r²SCAN+rVV10 gives glassy Sb19Ge8S55Te18 (remark: a learned potential made the glass; its conductivities tend to be high) an amorphous limit of thermal conductivity (Cahill–Pohl) at 300 K of 0.30 W/mK, a high-temperature limit of the Cahill-Pohl minimum thermal conductivity of 0.30 W/mK, a vL of 2.46 km/s and a transverse speed of sound of 1.34 km/s.

r²SCAN+rVV10 predicts that glassy 82.4SiO2-9.4Y2O3-8.2B2O3 (mol%) (remark: a learned potential made the glass) has a harmonic cV at 500 K of 0.863 kJ/(kg K) and a harmonic cV at 600 K of 0.918 kJ/(kg K).